(2×2)-O/Ru(0001) (0.25 ML, hcp hollow), O atom (in ClMoO2; bonded to Mo, and to Ru of the surface; one of 2 alike) of reacted MoO2Cl2 (split into ClMoO2 (on O and Ru) and Cl (on Ru)), coverage 0.99 per nm² by PBEsol ΔSCF on r2SCAN+rVV10 geometries (remark: its lab check passed, but had no case like this; other products may be lower) → binding energy of the O 1s photoemission line (zero at the Fermi level, calibrated using one measured line) 530.17 eV
clean Cu(111) surface, reaction HfCl4 → HfCl3* + Cl* at a full inhibitor layer of diethyl sulfide (bound by Et2S → C4H9S* + ½ H2; 2.7 per nm²), less one molecule per cell,, 1.48 nm² cell, gas at 10 Pa by transition-state theory on optB88-vdW//r2SCAN+rVV10 (remark: not checked against measurements; the inhibitors move aside, over an unknown barrier; the product can fall back, so it assumes a further step that takes 1 s; with estimated vibrations) → log10 of the site-normalised net rate (s⁻¹) at 150 °C, parallel reactions not considered -2.1, log10 of the site-normalised net rate (s⁻¹) at 250 °C, parallel reactions not considered -3.0, log10 of the site-normalised net rate (s⁻¹) at 350 °C, parallel reactions not considered -4.4
amorphous SiOCN containing 11 atomic percent hydrogen (modeled as Si40O40N18C10H14), reaction Si-N + HF → Si-F + H-N of one molecule with one Si-N bond, at one 1.73 Å bond picked for a low transition state, with the attacked Si bonded to 2 O, 1 N and 1 C, and the leaving N to 3 Si at angles of 107° and 135° to the bond by PBE0-D3(BJ) on r2SCAN+rVV10 geometries (remark: not checked against measurements; the glass is a bond-switching model) → ΔE(free molecule + empty glass → pre-reaction complex) -0.53 eV
the gas-phase dissociative ionization e⁻ + SnCl4(thf) → SnCl3(thf) + Cl⁺ + 2 e⁻, thf: tetrahydrofuran by r2SCAN-D4//ωB97X-D3(BJ) (remark: not checked against measurements) → thermochemical onset at 0 K 16.39 eV
diamond cubic Si [Fd-3m], As on Si's site next to interstitial C, charge 0, spin 1/2, about Cs symmetry, nucleus: As with 1 C at 1.90 Å and 2 Si at 2.34 Å, part of the defect, 1.9 Å from the atom with the most spin by PBEsol on HSE06 geometries (remark: sensitive to the k-mesh) → C_Q(⁷⁵As) -74.6 MHz, spin-up minus spin-down electron count in the atom's Voronoi cell 0.003 electrons
amorphous In-Ga-Zn oxide (In:Ga:Zn = 2:1:3), O atom (bonded to 2 In and 1 Ga at 1.84 to 2.28 Å), defect-free, quenched sample 2 by r2SCAN with semicore states (remark: such values missed their lab check; a learned potential made the glass; the sign means little, as η is near 1) → NQCC C_Q for ¹⁷O -3.96 MHz
methylated a-SiO2 representing SiOCH, with surface densities of 2.8 nm⁻² for Si-CH3 and 1.4 nm⁻² for OH, reaction PhPO3H2 → C6H6O3P* + H* (by O-H scission, opening one of the surface's Si-O bonds; PhPO3H2 = phenylphosphonic acid), 1.45 nm² cell by rev-vdW-DF2//r2SCAN+rVV10 (remark: r2SCAN+rVV10 missed its lab check on barriers; a lower path may exist; one patch of a glass that a learned potential made; the slab may have a lower form) → activation energy E_a referenced to the adsorbed state 1.67 eV, saddle-point energy relative to the isolated reactants 0.35 eV
gallium arsenide, O interstitial defect (O_i), neutral, 1e20 defects/cm³ by r2SCAN + T-matrix and Boltzmann transport (remark: this method missed its lab check; rough, as an atom is too loosely held to be harmonic; its structure depends on the supercell's size) → phonon thermal conductivity at 300 K including only the defect's force-constant perturbation and not its mass 27.9 W/(m·K)
Mn–Ga pair (neutral atoms, isolated), lowest electronic state found, positive if the Ga end is positive by scalar-relativistic r2SCAN → net electric dipole at a pair distance of 2 Å -1.30 D, net electric dipole at a pair distance of 2.2 Å -1.46 D
Hf0.5Zr0.5O2:Si (9.38 cat%) in the monoclinic P21/c phase, stress-free, one quasi-random Zr15Hf14Si3O64 cell by r2SCAN+rVV10 (remark: not checked against measurements; the monoclinic phase is strongly distorted) → bulk modulus (Voigt–Reuss–Hill average) 178 GPa, VRH shear modulus 82 GPa
33.3°[111] (-1 7 -6)/(-2 3 -1) ATGB in fcc Ir by DFT-r2SCAN → interfacial excess volume per unit area 0.36 Å, closest Ir-Ir approach 2.45 Å
clean Si(001)-(2×1) surface, ε_xx = ε_yy = −3.0%, reaction Sb (adatom) + Si (top layer) → Sb (top layer) + Si (adatom) (an adatom's exchange into the top layer), 2.22 nm² cell by r2SCAN+rVV10 (remark: not checked against measurements) → reaction energy (negative = exothermic) -0.12 eV
the gas-phase dissociative electron attachment e⁻ + SiF2(NH2) → SiF2 + NH2⁻ by r2SCAN-D4//ωB97X-D3(BJ) (remark: not checked against measurements) → thermochemical onset at 0 K 2.21 eV
gas-phase dissociation ZnCl(OtBu)⁺ → ZnCl + OtBu⁺ (rearranged) by ωB97M-V//ωB97X-D3(BJ) (remark: not checked against measurements) → ΔE_diss(0 K) 0.21 eV
amorphous In-Zn oxide (In:Zn = 5:1), In atom (bonded to 7 O; to 6 O without the defect; 3.93 Å from the defect) at an O vacancy holding two H (charge 0; as two H on metals; the missing O was bonded to 3 In; nearest metals In at 2.0 Å, In at 2.1 Å, In at 2.3 Å, In at 2.8 Å and In at 3.3 Å) by HSE06 on r2SCAN geometries (remark: such values missed their lab check, which had only other elements; a learned potential made the glass) → ¹¹⁵In nuclear quadrupole coupling constant (C_Q) 99 MHz
amorphous InGaZnO4, Zn atom (bonded to 4 O; 3.32 Å from the defect) at an O vacancy holding one H (charge -1; as H on metal; the missing O was bonded to 1 In, 1 Ga and 1 Zn; nearest metals Ga at 1.4 Å, In at 1.7 Å, Zn at 2.2 Å, Zn at 3.3 Å and In at 3.5 Å) by HSE06 on r2SCAN geometries (remark: such values missed their lab check; a learned potential made the glass; metals trap two of the electrons, and in HSE06 such forms are almost never as stable as charge +1; the sign means little, as η is near 1) → nuclear quadrupole coupling constant C_Q of ⁶⁷Zn -16.3 MHz
Rh substituting for Ta in amorphous Ta4N5, mean over sites by PBEsol on r2SCAN geometries (remark: not checked against measurements; a learned potential made the glass; some hops differ from the host atom's; sites were chosen for an easy hop of the host's atom) → defect-pair binding energy with a neighbouring V_Ta (positive: attractive, negative: repulsive) -0.75 eV, vacancy-hop activation energy relative to Ta self-diffusion (migration barrier difference minus binding energy) 0.31 eV
clean W(110) surface, bis(cyclopentadienyl)dimethylhafnium adsorbed on a full inhibitor layer of butanethiol (bound by BuSH → C4H9* + S* + ½ H2; 2.7 per nm²), less one molecule per cell,, 1.48 nm² cell, gas at 10 Pa by transition-state theory on rev-vdW-DF2//r2SCAN+rVV10 (remark: not checked against measurements; with estimated vibrations) → lg θ_eq for molecular adsorption at 250 °C, with no reactions considered -4.3
Nb–Xe pair (neutral atoms, isolated), lowest electronic state found by scalar-relativistic r2SCAN → energy spacing of the two most stable electronic configurations identified at an interatomic distance of 2.2 Å 0.77 eV, energy spacing of the two most stable electronic configurations identified at an interatomic distance of 2.4 Å 0.89 eV, energy spacing of the two most stable electronic configurations identified at an interatomic distance of 2.6 Å 0.67 eV, energy spacing of the two most stable electronic configurations identified at an interatomic distance of 2.8 Å 0.48 eV, energy spacing of the two most stable electronic configurations identified at an interatomic distance of 3 Å 0.33 eV
unsupported (110) nanosheet comprising 2 cationic layers of orthorhombic Pbcn-HfO2, indexed on a 4.9 × 5.7 × 5.2 Å cell, bare by r2SCAN+rVV10 (remark: not checked against measurements) → mean cation Bader charge Q_B in cation layer 1 from the surface, averaged over the upper and lower faces 2.60 e
a-Ga-Zn-O (cation ratio Ga:Zn = 1:5), Zn atom (with a share of the trapped electrons; neighbours O at 1.99, 1.99 and 2.04 Å; nearest metal Ga at 2.41 Å; 4.89 Å from the defect) at an O vacancy holding one H (charge -1; as H on metal; the missing O was bonded to 1 Ga and 2 Zn; nearest metals Zn at 1.8 Å, Zn at 2.1 Å, Zn at 2.7 Å, Zn at 2.7 Å and Ga at 2.9 Å) by LAK on r2SCAN geometries (remark: such values missed their lab check; a learned potential made the glass; metals trap two of the electrons, and in HSE06 such forms are almost never as stable as charge +1) → nuclear quadrupole coupling constant C_Q of ⁶⁷Zn -13.6 MHz, quadrupole asymmetry parameter η 0.58
gaseous CF3COF, name: trifluoroacetyl fluoride by CCSD(T)//ωB97X-D3(BJ) (remark: not checked against measurements) → E(neutral) − E(anion) at the anion's equilibrium geometry 1.72 eV
a-In-Ga-O (cation ratio In:Ga = 3:1), O atom (bonded to 2 In and 1 Ga; 3.56 Å from the defect) at an O vacancy holding one H (charge +1; as H on metal; the missing O was bonded to 4 In; nearest metals In at 2.1 Å, In at 2.2 Å, In at 2.3 Å, In at 3.0 Å and Ga at 3.3 Å) by DFT-r2SCAN (remark: such values missed their lab check; a learned potential made the glass) → NQCC C_Q for ¹⁷O 4.66 MHz, quadrupole asymmetry parameter η 0.77
amorphous In-Ga-Zn-O (In:Ga:Zn = 3:2:1), In atom (with a share of the trapped electrons; neighbours O at 2.13, 2.23, 2.26 and 2.34 Å; nearest metal In at 2.85 Å; 2.78 Å from the defect) at interstitial H (charge -1; as a hydroxyl; nearest metals Zn at 2.6 Å, Ga at 2.6 Å, In at 2.8 Å, Ga at 2.9 Å and Zn at 3.3 Å) by r2SCAN ΔSCF (remark: not checked against measurements; a learned potential made the glass; metals trap two of the electrons, and in HSE06 such forms are almost never as stable as charge +1; includes a lasting rearrangement of the glass; without the cell's charged background, about 0.2 eV higher per unit of positive charge) → In 3d BE shift vs. mean In BE of the defect-free film -0.39 eV
Sc-doped wurtzite AlN with Sc on 25% of cation sites, stress-free, one quasi-random Al36Sc12N48 cell, single domain by DFT (LDA) → elastic stiffness constant C11 328 GPa, elastic stiffness constant C12 156 GPa, elastic stiffness constant C13 136 GPa, elastic stiffness constant C33 230 GPa, elastic stiffness constant C44 104 GPa
half-Heusler MgCuBi [F-43m], r2SCAN structure by DFT-PBEsol → average carrier speed at the Fermi level 8.21 ×10⁵ m/s
hydroxylated α-Al2O3(0001) with a bridging OH density of 15.3 nm⁻², band of the Hf-O stretch of O bonded to C and Hf (mixed with the motion of the slab's own bonds; one mode per cell) at the reacting site after the step O-H* + Hf(OMe)4 → O-Hf(OMe)3* + MeOH, 1.4 nm² cell by rev-vdW-DF2 (remark: such values missed their lab check in r2SCAN+rVV10; the product may have lower forms; less sure, as it couples to atoms that were held) → vibrational frequency in the harmonic approximation 438 cm^-1
cluster of 2 Ir atoms on a WS2 monolayer, unreacted with the surface by HSE06+D3(BJ)//r2SCAN+rVV10 (remark: the same calculation in r2SCAN+rVV10 missed its lab check; rests on an intact structure that is metastable against reacting with the surface; the flat form isn't level) → energy of the heaped or upright form less the flat-lying form 0.09 eV
germanium, Co substitutional (Co_Ge), in its lowest form at each charge by DFT-r2SCAN → isotropic elastic dipole in charge state -2 with the Fermi level at the VBM (positive for lattice expansion) -1.2 eV
second transition state in the aqueous cleavage of the Si-N bond of Si(OH)3-NH2 (a cluster model of silicon nitride) by water, 3 further explicit waters, in pure water, associative path; at this point: Si-N breaks by ωB97M-V/SMD//B3LYP-D4 → Wiberg index of the scissile Si–N bond to the leaving group 0.19, central Si atomic charge (IAO) 1.90 e, leaving-nitrogen IAO charge -0.81 e
one Sn atom on free-standing monolayer h-BN with a four-atom hole (one B and its three neighbours) by HSE06+rVV10 on r2SCAN+rVV10 geometries (remark: the same calculation in r2SCAN+rVV10 missed its lab check) → binding strength at the deepest site, measured from the isolated atom (positive if bound) 1.45 eV, transition-state energy for penetration relative to the free atom 0.24 eV, relative energy of the deepest site (zero: adatom on pristine sheet) -0.91 eV, energy change from an adatom on the pristine sheet to the transition state for crossing the sheet 0.78 eV
Al [Fm-3m], cleavage through a sheet of interstitial O in the (111) plane, 3.63 O per nm² or 1 per 4 primitive cells of the plane, neutral cell, cut between atomic planes 2.30 Å apart by DFT-r2SCAN → rigid decohesion energy at an opening of 0.25 Å 0.148 J m-2, rigid decohesion energy at an opening of 0.36 Å 0.259 J m-2, rigid decohesion energy at an opening of 0.45 Å 0.352 J m-2, rigid decohesion energy at an opening of 0.65 Å 0.538 J m-2, rigid decohesion energy at an opening of 0.9 Å 0.722 J m-2, rigid decohesion energy at an opening of 1.4 Å 0.973 J m-2